Computed values

the reaction Rh(CH2CHCH2)(CO)2* → Rh(CO)2* + CH2CHCH2* on Al/Rh-terminated RhAl(110) precovered with 2.0 CH2CHCH2 per nm², 1.01 nm² cell by harmonic transition-state theory on rev-vdW-DF2 (remark: this method missed its lab check on clean surfaces' barriers; the saddle has no imaginary mode on a rigid slab; the saddle is mainly another motion than the bond's breaking; may be too fast, as any rise to the separated fragments isn't counted) -> log10 of the forward rate constant in s⁻¹ (200 °C) 6.1, log10 of the forward rate constant in s⁻¹ (300 °C) 7.3, log10 of the forward rate constant in s⁻¹ (400 °C) 8.2, log10 of the reaction probability per collision from the gas (300 °C, if the layer doesn't block it) 0.0